- LaAs2O4I (P4/mmm, no. 123): hybrid DFT (HSE06) (remark: without LO-TO splitting) highest Γ-point phonon frequency 544 cm^-1